Relaxed structures from a DFT study of these cases:
- bulk wurtzite Al0.67Sc0.33N; ordered alloy with zigzag chains of the rarer cation, stress-free
- bulk fcc Pt; stress-free
- bulk rock-salt ZrN; stress-free
- a shorted capacitor of wurtzite Al0.67Sc0.33N (0001) on Pt(111) and under Zr-ended ZrN(111); 8 cation planes thick, ordered alloy with zigzag chains of the rarer cation, fcc Pt and rock-salt ZrN strained to fit the film, abrupt single-domain model

They can include metastable forms, forms that only their symmetry keeps from distorting, and reference structures, such as a clean host or a free molecule. Many lattices were held, and may come from another functional. Learned potentials proposed many of the starting structures, and made any amorphous part.

A periodic stack of film and electrode (16 Al, 33 N, 20 Pt, 8 Sc and 12 Zr atoms), relaxed in r2SCAN+rVV10 with its third lattice vector free:
89
Lattice="5.6364 0 0 -2.8182 4.9051 0 0.5182 0.7916 41.2699" pbc="T T T"
Al -0.03 3.174 -0.003
N 2.87 1.729 1.885
N 0.052 3.062 1.887
N 2.635 4.848 2.028
Sc -0.921 4.848 2.312
Al 4.651 1.613 2.435
Al 1.833 3.177 2.435
N 4.578 1.721 4.328
N 1.76 3.074 4.328
N -0.832 4.85 4.537
Sc 2.717 4.85 4.792
Al 2.799 1.628 4.89
Al -0.019 3.167 4.89
N 2.879 1.732 6.784
N 0.061 3.065 6.784
N 2.643 4.851 7.003
Sc -0.899 4.851 7.227
Al 4.654 1.629 7.358
Al 1.836 3.169 7.358
N 4.578 1.73 9.248
N 1.76 3.068 9.248
N -0.825 4.852 9.446
Sc 2.725 4.852 9.693
Al 2.8 1.625 9.812
Al -0.018 3.174 9.813
N 2.876 1.726 11.698
N 0.058 3.073 11.699
N 2.647 4.852 11.939
Sc -0.892 4.852 12.173
Al 4.649 1.64 12.272
Al 1.831 3.159 12.272
N 4.562 1.757 14.154
N 1.744 3.043 14.155
N -0.808 4.853 14.418
Sc 2.692 4.853 14.558
Al 2.809 1.648 14.756
Al -0.009 3.152 14.756
N 2.89 1.751 16.664
N 0.072 3.048 16.664
N 2.62 4.852 16.688
Sc -0.942 4.851 16.885
Al 4.677 1.583 17.194
Al 1.859 3.216 17.194
Zr 2.776 4.852 19.444
Zr 2.796 1.592 19.46
Zr -0.023 3.206 19.46
N 0.913 1.579 20.785
N 3.73 3.212 20.786
N 0.916 4.846 20.786
Zr 4.671 1.577 22.032
Zr 1.852 3.214 22.026
Zr -0.969 4.848 22.019
N 2.791 1.575 23.367
N -0.031 3.212 23.368
N 2.79 4.847 23.367
Zr 0.92 1.573 24.738
Zr 3.725 3.212 24.737
Zr 0.911 4.834 24.738
N 4.667 1.574 25.927
N 1.849 3.206 26.026
N -0.969 4.84 26.018
Zr 2.83 1.565 27.281
Zr -0.051 3.166 27.283
Zr 2.767 4.879 27.281
Pt 4.652 1.574 29.47
Pt 1.691 1.592 29.571
Pt 3.313 3.9 29.574
Pt 0.503 4.155 29.572
Pt 0.414 0.722 31.878
Pt 3.236 0.805 31.877
Pt -0.919 3.2 31.868
Pt 1.852 3.218 31.876
Pt 0.437 2.377 34.139
Pt 3.257 2.393 34.124
Pt -0.97 4.833 34.131
Pt 1.828 4.83 34.126
Pt 4.599 1.539 36.338
Pt 3.301 3.965 36.336
Pt 1.868 1.618 36.359
Pt 0.44 4.022 36.411
Pt 3.248 5.637 38.366
Pt 4.77 3.059 38.686
Pt 1.949 3.313 38.685
Pt 0.268 5.623 38.779
N 5.052 2.578 40.709
N 2.232 3.792 40.708
N -0.242 5.639 40.936
Sc 3.248 5.637 41.003
Al 3.308 2.406 41.263

A periodic stack of film and electrode (16 Al, 33 N, 20 Pt, 8 Sc and 12 Zr atoms), relaxed in r2SCAN+rVV10 with its third lattice vector free:
89
Lattice="5.6364 0 0 -2.8182 4.9051 0 0.2967 -1.5025 41.8388" pbc="T T T"
N 2.862 1.714 1.743
N 0.044 3.061 1.742
N 5.459 -0.065 1.998
Sc 1.912 -0.065 2.334
Al 4.639 1.623 2.385
Al 1.82 3.152 2.386
N 4.554 1.727 4.256
N 1.735 3.048 4.257
N 1.983 -0.066 4.453
Sc 5.519 -0.065 4.788
Al 2.782 1.618 4.892
Al -0.036 3.156 4.892
N 2.855 1.715 6.761
N 0.037 3.057 6.761
N 5.439 -0.067 6.925
Sc 1.889 -0.067 7.308
Al -1.002 1.611 7.38
Al 1.816 3.16 7.379
N -1.076 1.711 9.252
N 1.742 3.059 9.251
N 1.97 -0.067 9.445
Sc 5.516 -0.068 9.817
Al 2.782 1.617 9.877
Al -0.036 3.153 9.878
N 2.862 1.72 11.749
N 0.044 3.05 11.75
N 5.439 -0.068 11.948
Sc 1.902 -0.068 12.288
Al -1.002 1.617 12.385
Al 1.817 3.152 12.386
N -1.076 1.718 14.258
N 1.744 3.051 14.261
N 1.986 -0.069 14.404
Sc -0.099 -0.066 14.782
Al 2.781 1.6 14.879
Al -0.039 3.165 14.878
N 2.847 1.695 16.758
N 0.03 3.066 16.757
N 5.432 -0.066 16.903
Sc 1.884 -0.076 17.424
Al -1.003 1.602 17.393
Al 1.82 3.166 17.372
Pt 0.208 0.075 19.796
Pt -1.201 2.508 19.767
Pt 1.629 2.536 19.797
Pt 3.047 0.071 19.86
Pt 1.625 -0.753 22.092
Pt 4.458 -0.763 22.119
Pt 0.217 1.689 22.089
Pt 3.043 1.706 22.108
Pt 1.648 0.883 24.338
Pt 4.465 0.898 24.343
Pt 0.256 3.339 24.316
Pt 3.071 3.347 24.338
Pt 0.221 0.088 26.579
Pt 3.081 0.082 26.58
Pt 1.692 2.495 26.577
Pt -1.116 2.572 26.572
Pt 4.413 -0.856 28.879
Pt 1.614 -0.608 28.885
Pt 3.239 1.715 28.886
Pt 0.28 1.71 28.981
Zr 5.004 0.101 31.174
Zr 2.118 1.701 31.179
Zr -0.634 3.3 31.172
N 3.101 0.068 32.432
N 3.101 3.335 32.441
N 0.28 1.7 32.531
Zr 1.225 0.06 33.733
Zr 4.032 1.697 33.733
Zr 1.218 3.345 33.733
N 4.973 0.067 35.089
N 2.155 1.691 35.091
N -0.652 3.331 35.092
Zr 3.093 0.06 36.439
Zr 0.272 1.703 36.428
Zr 3.1 3.335 36.429
N 1.212 0.05 37.673
N 4.033 1.712 37.67
N 1.218 3.335 37.667
Zr 4.972 0.059 39.005
Zr 2.152 1.704 39.006
Zr -0.669 3.334 39.062
N 4.867 0.207 41.106
N 2.05 1.56 41.104
N -0.538 3.338 41.254
Al 3.083 0.101 41.706
Al 0.264 1.668 41.704
Sc 3.018 3.339 41.689
